r2SCAN+rVV10 gives polar orthorhombic (Pca21) ZrO2 with Ce on 6.25% of the cation sites ((111) film, 0% biaxial strain, one Zr30Ce2O64 SQS) an effective coordination number of Ce of 6.7, a mean bond length of Ce of 2.266 Å, an effective coordination number of Zr of 6.7, a mean bond length of Zr of 2.149 Å, an effective coordination number of O of 3.4 and a mean bond length of O of 2.153 Å.

r2SCAN+rVV10 gives non-polar orthorhombic (Pbcn) Hf0.5Zr0.5O2 with Ce on 6.25% of the cation sites (clamped to the polar phase's (111) plane at +3% biaxial strain, in its own lowest orientation, one quasi-random Hf15Zr15Ce2O64 cell) an effective coordination number of Ce of 5.9, a mean bond length of Ce of 2.246 Å, an effective coordination number of Hf of 5.8, a mean bond length of Hf of 2.094 Å, an effective coordination number of Zr of 5.8 and a mean bond length of Zr of 2.106 Å.